DFT results

| formula | space group | system | method | remark | result |
|---|---|---|---|---|---|
| Co$_{3}$Rh | Fm-3m, #225 | - | DFT-r2SCAN | - | computed band gap 0.00 eV |
| Ti2RuSi | I4/mcm | - | DFT-r2SCAN | the magnetic order is undecided | largest atomic moment 0.50 μB; magnetisation 0.20 T; size of the spin polarisation at Fermi level 14 %; lead of parallel spins over the best other order 2 meV per magnetic atom |
| NiSc$_{2}$Zn$_{16}$ | R3m, #160 | - | DFT-r2SCAN | - | net magnetic moment 0.00 μB/atom |
| Co2HfSnO6 | R3 | - | r2SCAN+U+rVV10 | - | largest atomic moment 2.59 μB |
| fcc Pt | - | - | DFT-r2SCAN | - | net magnetic moment 0.00 μB/atom |
| CoF$_{2}$ | Pbcn, #60 | (110) facet | r2SCAN+rVV10 | - | ionization energy 6.09 eV |
| Mg$_{2}$N$_{3}$Nb | Amm2, #38 | - | DD-r2SCANH with spin-orbit coupling | - | excess of the least direct gap over the band gap by DD-r2SCANH 0.75 eV |
| VMn3 | Immm | - | DFT-r2SCAN | - | density 6.30 g/cm³; energy above competing phases 20 meV/atom; cohesive energy 3.69 eV/atom; states at Fermi level 0.65 per eV per atom |